DFT results

Crystal; System; Method; Remark; Result
NH3 on rutile-phase SnO2(110) bearing 4.7 singly coordinated OH and 4.7 bridging OH per nm²; adsorbed as the whole molecule, 0.78 per square nanometre; r2SCAN+rVV10; at best metastable, as a reacted form is lower in r2SCAN+rVV10; "energy cost of deforming the surface to its adsorbed geometry 0.17 eV; adsorbate contribution to the deformation energy 0.00 eV; interaction energy of the deformed adsorbate and surface -0.76 eV; adsorption energy contribution from nonlocal vdW correlation -0.12 eV; change in zero-point energy upon adsorption 0.09 eV; maximum adsorbate vibrational wavenumber (harmonic approximation) 3599 cm-1"
amorphous InGaZnO4 (cooled at 3 K/ps); "O atom (bonded to 1 In, 1 Ga and 1 Zn; 3.76 Å from the defect) at an O vacancy (charge +2; the missing O was bonded to 2 In, 1 Ga and 1 Zn; nearest metals Zn at 2.0 Å, In at 2.4 Å, Ga at 2.6 Å, In at 2.8 Å and Zn at 3.2 Å)"; HSE06 on r2SCAN geometries; "such values missed their lab check; a learned potential made the glass; the sign means little, as η is near 1"; ¹⁷O quadrupole coupling C_Q (eQV_zz/h) 3.67 MHz
β-Si3N4(0001) surface terminated with 6.0 NH2 and 6.0 NH per nm²; "band of the antisymmetric Mo-F stretch of F bonded to Mo (mixed with the wag of NH2 bonded to Si; motion of the slab's own bonds; 5 modes per cell) at the reacting site before the step N-MoF5* + NH3 → N-MoF4(NH2)* + HF (earlier: MoF6 binds at N-H and loses F as HF; one surface proton had also moved), supercell cross-section 1.5 nm²"; rev-vdW-DF2; "not checked against measurements; less sure, as it couples to atoms that were held"; out-of-plane IR intensity per cell 61 km/mol
H-terminated Si(111) (one H per surface Si atom); etch step (*Si)GeH3 + H2O(g) → *SiH + GeH3(OH)(g) (H2O breaking the last Ge-Si back bond), supercell cross-section 1.15 nm²; HSE06-D3(BJ)//r2SCAN+rVV10; its k-points omit Γ, so the gap may be too wide; vacuum-referenced energy of the slab's lowest unoccupied state after reaction and desorption of any volatile product -3.45 eV
the gas-phase ion-pair formation e⁻ + GaH2(OH2) → GaH(OH2)⁺ + H⁻ + e⁻; -; B2GP-PLYP-D3(BJ)//ωB97X-D3(BJ); not checked against measurements; thermochemical threshold at 0 K 8.51 eV
NiCl2(10-14) surface; top Ni atom (originally bonded to 5 Cl) carrying 1 C2H5 (the surface has 1 Cl fewer), 1.44 nm^2 surface supercell; r2SCAN+rVV10; another spin state is close in energy; "Bader charge of the Ni atom 0.99 e; total ligand charge by Bader partitioning -0.35 e; Δz of the Ni atom (positive outward) 0.05 angstrom; shortest Ni-surface bond distance, d_min 2.35 angstrom; number of remaining Ni–surface bonds 4"
α-Al2O3 (0001) (hydroxylated, bridging OH: 15.3 nm⁻²); "surface O atom (bonded to H and 2 Al, and to Ti of the adsorbate; 0.1 Å above the adsorbate-free surface's top heavy atom; one of 2 alike) beside the adsorbed product of the step O-H* + Ti(OiPr)4 → O-Ti(OiPr)3* + iPrOH, surface concentration Γ = 0.73 nm⁻²"; PBEsol ΔSCF on r2SCAN+rVV10 geometries; "its lab check passed, but had no case like this; the product may have lower forms"; "O 1s core-electron binding energy (CEBE) from the adsorbate-free substrate's vacuum level on a scale anchored to one measured line 535.99 eV; O 1s CLS relative to the substrate component 1.65 eV"
α-quartz SiO2; N at the O position adjacent to H in an interstitial position, charge 0, C1 symmetry, local vibrational mode: the highest of 3, mainly a stretch of N-H; RPBE at r2SCAN's lattice; -; harmonic frequency 3460 cm-1
one Mo adatom at the A step of Rh(111), the step with a square microfacet; -; transition-state theory on r2SCAN+rVV10 with PBEsol's prefactor; "this method missed its lab check on barriers; the adatom is metastable, as it's lower once it enters or rearranges the surface; the slab's magnetism may be an artefact"; "single-path rate of terrace migration by hopping at 25 °C 140000 s⁻¹; single-path rate of terrace migration by hopping at 100 °C 4.3e+06 s⁻¹; single-path rate of terrace migration by hopping at 250 °C 2.2e+08 s⁻¹; single-path rate of terrace migration by hopping at 400 °C 1.9e+09 s⁻¹"
amorphous In-Ga-Zn-O (In:Ga:Zn = 3:1:2); "O atom (bonded to 2 In and 1 Ga; 2.82 Å from the defect) at an O vacancy holding two H (charge +2; as one H on metal and a hydroxyl; the missing O was bonded to 4 In; nearest metals In at 2.0 Å, In at 2.2 Å, In at 2.3 Å, In at 2.5 Å and Ga at 3.5 Å)"; r2SCAN; "not checked against measurements; a learned potential made the glass; includes a lasting rearrangement of the glass; without the cell's charged background, about 0.2 eV higher per unit of positive charge; with the core hole its sign may differ"; "O 1s XPS binding energy shift (initial-state approximation) referenced to the mean of all O sites in the defect-free film 0.70 eV; defect-induced initial-state shift in the O 1s binding energy of the same atom 0.24 eV"
gas-phase dissociative electron attachment e⁻ + Hf(MeCp)Me → Hf(MeCp)⁻ + CH3; -; ωB97M-V//ωB97X-D3(BJ); "not checked against measurements; spin-contaminated; a ground state's spin is unsure"; thermochemical threshold at 0 K 2.93 eV
ABC-type thermal ALD of Ir on Ir(111) (A = IrCl(CO)3, B = O3, C = H2); doses: 10 Pa for 2 s then 100 Pa for 10 s then 100 Pa for 10 s, with 5 s purges; a mean-field microkinetic model on optB88-vdW//rev-vdW-DF2 (worse than guessing on published processes); "this model missed its lab check; the model has no sink for the precursor's carbon, so any that stays limits growth; unlimited, CVD-like growth from an endless supply of gas; the outcome rests on a by-product's vapour pressure, which is very unsure"; net Ir loading per cycle at T = 400 °C 2000 atoms/nm²